DFT results

crystal  symmetry  case  theory  remark  result
K2NaInSb2  Cmce  (110) surface, ending in K over Sb and In, from the bulk band edges  r2SCAN+rVV10  -  electron affinity 2.73 eV
Sr2TiO(PO4)2  Cc, monoclinic  interstitial hydrogen  r2SCAN with HSE06 band edges  further charges may be stable  unpaired-spin count for q = +1 0.00; unpaired-spin count for q = 0 1